First-principles data

formula & space group & system & method & remark & result & measured \\
\hline
Cd2SeTe & #160 & (11-20) surface plane, 6.7 Å thick layer & DFT (LDA) & - & surface energy 0.4 J/m^2 & - \\
Ge3Si2C3 & #156 & V_Si^{×} (site 2 of 2), 32-atom host supercell, chemical potentials taken from the elemental phases & MACE-MPA-0 (machine-learned potential) & - & E_form -0.1 eV & - \\
BiSbSeTe2 & #12 & ultrathin sheet, 1 ML & PBE+D3(BJ) & - & cleavage energy E_cl 0.4 J/m^2 & - \\
wurtzite ZnSe & P63mc & (11-20) surface, 10.1 Å film & revPBE+D3(BJ) & - & E_vac − E_CBM 3.7 eV & ZnSe (F-43m): electron affinity = 4.09 eV (approximate value) \\
Mn4Cu & #166 & (10-11) surface plane, 8.5 Å thick layer & DFT-PBE & doubtful & D(E) averaged from about 0.2 eV below to about 0.2 eV above E_F 1.245 states/eV per atom & - \\
Li6F5Cl & #10 & O_F (site 2 of 3), substitution level 1/10 & DFT-PBE & - & unit-cell edge length a 5.466 Å; b-axis lattice constant 2.981 Å; unit cell dimension c 7.434 Å; ⟨d_NN⟩ (dopant site, 2-fold coordination) 1.980 Å; relative change in volume per atom -2.360 % & - \\
LaAlTe3 & #119 & (100) surface plane, 4.4 Å thick layer & DFT-PBEsol & - & avg. NN distance r_NN 2.776 Å; z_max − z_min of the slab's atomic positions 3.389 Å; min. internuclear distance 2.656 Å & - \\
rocksalt tin(II) telluride & - & (001) surface plane, 16.0 Å thick layer & SCAN & doubtful: it includes the strain energy of another functional's geometry & surface energy 0.2 J/m^2 & - \\